Simulation summary

monoclinic IGZO (InGaZnO₄) in P2/m, #10, Ga-site vacancy neighboring a Hf substitutional on In, with an ordered cation distribution, In sublattice site surrounded by 6 O at 2.19 Å on average, net spin moment 1 μB when the charge is +1 and 2 μB when it is 0, in a metastable geometry when it is +1 by HSE06 (remark: may be a broken-symmetry spin state; one charge is never the lowest (negative U)) → donor level (0/+1) above Ev 0.42 eV, donor level (0/+1) below Ec 2.60 eV
gaseous SiMe2(OEt)2, name: diethoxydimethylsilane by binary-encounter-Bethe (BEB) theory on G0W0 levels//ωB97X-D3(BJ) (remark: not checked against measurements) → 12 eV total electron ionisation (EI) cross-section 0.426 Å², 15 eV total electron ionisation (EI) cross-section 2.46 Å², 20 eV total electron ionisation (EI) cross-section 7.90 Å², 30 eV total electron ionisation (EI) cross-section 16.1 Å², 50 eV total electron ionisation (EI) cross-section 22.9 Å², 70 eV total electron ionisation (EI) cross-section 24.5 Å²
the aqueous cleavage of the Ge-O bond of Ge(OH)3-OSiH3 (a cluster model of SiGe's oxide) by H3PO4, no further explicit waters, etchant at 1 mol/L, an alternative to the lowest path found, associative path by PBE0-D3(BJ)/SMD//B3LYP-D4 (remark: this method missed its lab check) → activation free energy at 25 °C (largest rise from the reactants or any earlier minimum) 47.9 kJ/mol
clean (0001)-oriented α-Al₂O₃ surface, surface Al atom (bonded to 3 O, and to O of the adsorbate; 0.3 Å above the adsorbate-free surface's top heavy atom) beside intact adsorbed WOCl4, adsorbed at a surface density of 0.73 × 10¹⁴ per cm² by HSE06 ΔSCF on r2SCAN+rVV10 geometries (remark: its lab check passed, but had no case like this; partly dissociated, with a bond stretched by over 18%; its calibration, in a metal, may not carry over; at best metastable, as a reacted form is lower; a bond of the surface opens) → Al 2p3/2 BE (vs. E_vac of the adsorbate-free surface, one-point calibration to experiment) 78.74 eV
pristine NiSi(010) in the Pnma setting with b as the smallest lattice parameter, surface Si atom (bonded to 4 Ni and Si, and to C of the adsorbate; 0.1 Å above the adsorbate-free surface's top heavy atom) beside adsorbed MgCp2 (with a ligand detached from its metal), adsorbed at a surface density of 0.89 × 10¹⁴ per cm² by r2SCAN on r2SCAN+rVV10 geometries (remark: the thin slab distorts; the surface is metastable, as it has a lower form; partly dissociated, with a bond stretched by over 18%; at best metastable, as a reacted form is lower) → ground-state Bader charge of Si 0.81 e, Bader charge of Si with the core hole (hole charge included) -0.04 e
hydroxylated α-cristobalite SiO₂(101) (single silanols, 4.9 OH/nm²), band of the bend of OH bonded to Hf and Si (one mode per cell) at the reacting site after the step Si-O-H* + HfCl4 → Si-O-HfCl3* + HCl (earlier: SiCl4 binds at O-H and loses Cl as HCl, then H2O replaces the grafted group's Cl with OH, releasing HCl (three times)), 1.6 nm² surface cell by rev-vdW-DF2 (remark: not checked against measurements; the product may have lower forms) → IR band intensity per simulation cell (electric field along the surface normal) 150 km/mol
glassy Nb₂O₅, reaction Nb-O + H2 → Nb-H + H-O of one molecule with one Nb-O bond, after reaction at a typical 2 Å bond between the Nb under attack (6 O neighbors) and the leaving O (2 Nb neighbors, bond angle 163°) by r2SCAN+rVV10 (remark: a learned potential made the glass; other bonds change too; reducing the cations instead may be far more favourable; the attacked bond doesn't fully break) → net Bader charge of the niobium atom under attack 2.75 e, Bader charge of the leaving oxygen -1.26 e, net Bader charge on the reacting molecule's attacking H -0.41 e, Bader charge on the transferred H atom 0.62 e
zinc-blende gallium arsenide, S substitutional on As neighboring a Ga antisite on the As site, charge +1, spin 1, about Cs symmetry, nucleus: Ga with 3 As at 2.43 to 2.47 Å and 1 Ga at 2.52 Å, 2.52 Å from the atom with the most spin, mean of 2 alike by r2SCAN on HSE06 geometries (remark: the ground state is unsure) → net spin within the atom's Voronoi cell 0.173 electrons
gaseous Sr(C5Me5)2(thf)2, from the C2/c polymorph, 4 formula units per primitive cell by rev-vdW-DF2 → smallest harmonic vibrational wavenumber ν̃_min 15 1/cm
one Pb atom on free-standing monolayer 1H-MoSe2 with two Se vacancies, one in each face and as close as they can be by HSE06+rVV10 on r2SCAN+rVV10 geometries (remark: the same calculation in r2SCAN+rVV10 missed its lab check) → E_ads at the most favorable site, referenced to the isolated atom, positive for binding 3.35 eV, energy at the most stable site relative to an adatom on the pristine sheet -2.28 eV
six-coordinate site of α-AlF₃(01-12), reaction Al* + F* + H(Me2amd)(g) → Al(Me2amd)* + HF(g) (Me2amd = N,N'-dimethylacetamidinate) at a top Al atom (originally bonded to 6 F), 1.92 nm² supercell by r2SCAN+rVV10 (remark: not checked against measurements) → reaction energy of the ligand's uptake -0.95 eV
Ga-Zn-O in the amorphous phase (Ga:Zn at. ratio 1:2), Ga atom (with a share of the trapped electrons; neighbours O at 1.89, 1.90 and 1.97 Å; nearest metal Zn at 2.47 Å; 3.17 Å from the defect) at interstitial H (charge -1; as a hydroxyl; nearest metals Zn at 2.5 Å, Ga at 2.5 Å, Zn at 2.6 Å, Zn at 2.7 Å and Zn at 3.0 Å) by r2SCAN (remark: not checked against measurements; a learned potential made the glass; metals trap two of the electrons, and in HSE06 such forms are almost never as stable as charge +1; includes a lasting rearrangement of the glass; without the cell's charged background, about 0.2 eV higher per unit of positive charge; with the core hole its sign may differ) → initial-state Ga 1s core-level binding energy shift relative to the Ga average in the defect-free film -0.23 eV, initial-state chemical shift of the Ga 1s XPS binding energy from the same atom's defect-free value -0.22 eV